{"formula": "Sc4SiS2", "sg": "R-3m", "xc": "r2SCAN+rVV10", "average volume per atom [Å^3/atom]": 19.8}